Crystal  System  Theory  Remark  Result
hydroxylated wurtzite ZnO(0001) surface with 5.6 OH per nm² in bridge sites  surface Zn atom (bonded to 3 O, and to N of the adsorbate; 0.7 Å below the adsorbate-free surface's top heavy atom) beside the adsorbed product of the step O-H* + Zr(NMe2)4 → O-Zr(NMe2)3* + HNMe2, θ = 0.92 nm⁻²  r2SCAN+rVV10  the slab has an unscreened polarization field; the product may have lower forms  shortest bond length Zn-O 2.10 Å; longest bond length Zn-O 2.20 Å; bond length Zn-N (to the adsorbate) 2.16 Å
clean amorphous InGaZnO₄ surface  surface Zn atom (bonded to 3 O, and to F of the adsorbate; 1.5 Å below the adsorbate-free surface's top heavy atom) beside reacted HF (split into F (on In and Zn) and H (on O)), θ = 0.86 nm⁻²  r2SCAN+rVV10  one small patch, and a learned potential made the glass; other products may be lower  shortest bond length Zn-O 1.87 Å; longest bond length Zn-O 2.09 Å; bond length Zn-F (to the adsorbate) 2.06 Å